| crystal | symmetry | case | theory | remark | result |
|---|---|---|---|---|---|
| ScHfAu4 | P4/mmm | (110) surface, 5.0 Å film | r2SCAN | - | density of states N(E) averaged over approximately EF ± 0.2 eV 0.643 states/eV per atom |
| MgNbTi₂ | P4/mmm | - | r²SCAN+SOC | - | density of states N(E) averaged over approximately EF ± 0.2 eV 1.232 states/eV per atom; ⟨vF⟩ 2.647 10⁵ m/s |
| CTaTiZn | - | (11-20)-oriented slab, film thickness ~9 Å, plane indexed on the ordered lattice, Hf replacing the outermost Ti atoms | PBEsol | - | density of states N(E) averaged over approximately EF ± 0.2 eV 0.572 states/eV per atom |
| In₃La₃Rh₂ | C2/m | (010) surface plane, 7.2-Å-thick slab | r2SCAN | - | density of states N(E) averaged over approximately EF ± 0.2 eV 0.737 states/eV per atom |
| CuPd₃Pt₂ | P4/mmm | (101) surface plane, 10.7-Å-thick slab | r²SCAN+SOC | - | density of states N(E) averaged over approximately EF ± 0.2 eV 1.291 states/eV per atom |
| C₂S₂YZr₃ | P3m1 | - | N12 | - | density of states N(E) averaged over approximately EF ± 0.2 eV 0.369 states/eV per atom |
| C₃Hf₄ | R-3m | (10-11) surface plane, 14.1-Å-thick slab | N12 | - | density of states N(E) averaged over approximately EF ± 0.2 eV 0.601 states/eV per atom |
| RuNiSi | - | (001) film, about 10 Å thick (on the ordered crystal's own axes), with Ir for the outermost Ni | PBEsol | - | density of states N(E) averaged over approximately EF ± 0.2 eV 0.913 states/eV per atom |
| AlCoNiTa | F-43m | (110) surface plane, 8.3-Å-thick slab | SOGGA | - | density of states N(E) averaged over approximately EF ± 0.2 eV 0.826 states/eV per atom |
| AuNiTaTi | P4mm | - | HSE06 | - | density of states N(E) averaged over approximately EF ± 0.2 eV 0.376 states/eV per atom; ⟨vF⟩ 5.699 10⁵ m/s |
| Co₇IrNi₂ | C2/m | (100) surface plane, 12.5-Å-thick slab | HSE06 | - | density of states N(E) averaged over approximately EF ± 0.2 eV 0.296 states/eV per atom; spin polarization near EF -3.66 %; max. atomic spin moment ms 2.191 μB |
| AlBa₂Pd₆Sb | R-3m | (11-20) surface plane, 6.8-Å-thick slab | r2SCAN | doubtful: the cells may differ in a second way, such as a distortion that only some of them made, so their differences needn't come from the stated change | density of states N(E) averaged over approximately EF ± 0.2 eV 0.385 states/eV per atom |
| Co₂SiZn | - | (110)-oriented slab, thickness ≈ 11 Å, indices referred to the ordered cell | HSEsol | - | density of states N(E) averaged over approximately EF ± 0.2 eV 0.331 states/eV per atom |
| B₄Fe | P6₃/mmc | (10-10) surface plane, 4.9-Å-thick slab | r2SCAN | - | density of states N(E) averaged over approximately EF ± 0.2 eV 0.198 states/eV per atom; spin polarization near EF -30.72 %; max. atomic spin moment ms 2.627 μB |
| Ba₂InTe₄ | P2₁/m | (001) surface plane, 9.3-Å-thick slab | HISS | - | density of states N(E) averaged over approximately EF ± 0.2 eV 0.059 states/eV per atom |
| Al₄TaTi | Cmcm | (010) surface plane, 18.2-Å-thick slab | r2SCAN | - | density of states N(E) averaged over approximately EF ± 0.2 eV 0.432 states/eV per atom |
| C₂NY₆ | C2/m | - | r²SCAN+SOC | - | density of states N(E) averaged over approximately EF ± 0.2 eV 0.693 states/eV per atom |
| MgScNi | P-62m | (10-10) surface, 12.1 Å film | optPBE-vdW | - | density of states N(E) averaged over approximately EF ± 0.2 eV 0.894 states/eV per atom |
| GaSc₂Te | Cmcm | (110) surface plane, 8.0-Å-thick slab | PBEsol | - | density of states N(E) averaged over approximately EF ± 0.2 eV 0.983 states/eV per atom |
| Nb5Ni | Cmmm | - | r2SCAN | - | density of states N(E) averaged over approximately EF ± 0.2 eV 0.956 states/eV per atom |
| O₆V₂W | P4₂/mnm | (001) surface plane, 17.2-Å-thick slab | PBEsol | - | density of states N(E) averaged over approximately EF ± 0.2 eV 0.551 states/eV per atom; max. atomic spin moment ms 1.324 μB |
| SrMg2PtIn | I4mm | (100) surface, 10.9 Å film | SOGGA | - | density of states N(E) averaged over approximately EF ± 0.2 eV 0.582 states/eV per atom |
| LaYCu2 | Fm-3m | (110) surface, 12.4 Å film | PBEsol | - | density of states N(E) averaged over approximately EF ± 0.2 eV 0.922 states/eV per atom |
| Mo₂Ta₅ | R-3m | (0001) surface plane, 19.5-Å-thick slab | r2SCAN | - | density of states N(E) averaged over approximately EF ± 0.2 eV 1.045 states/eV per atom |